Computed values

Calculations on nitrogen incorporated in place of oxygen in an amorphous InGaZnO4 network quenched at 3 kelvin per picosecond (charge +1, as N bonded to an O, with O bonded to In at 2.28 Å, In at 2.34 Å, In at 2.46 Å, and N bonded to Ga at 1.90 Å, Zn at 1.99 Å, In at 2.29 Å) with DFT (r2SCAN) (remark: a learned potential made the glass) yield a O-N bond length of 1.526 Å, a highest harmonic wavenumber of the defect's atoms, with the host held of 745 cm-1, a Bader charge of that O of -0.90 e and a Bader charge of that N of -0.89 e.